Calculated properties

Task: estimate the PBEsol result for a neutral vacant aluminum site (Va_Al) (next to 10 Al and 2 Cu) in orthorhombic Al₂Cu [Pmmm] (36 atoms per supercell).
Answer: density of states within about 0.4 eV of the Fermi level 0.333 states/eV per atom